Computed values

Task: estimate the LDA result for In4NSb2As (Pm) (remark: doubtful: it includes the strain energy of another functional's geometry).
Answer: energy of mixing from In4NSb3 and In4NAs3 in the Pmm2 structure -1.539 meV/atom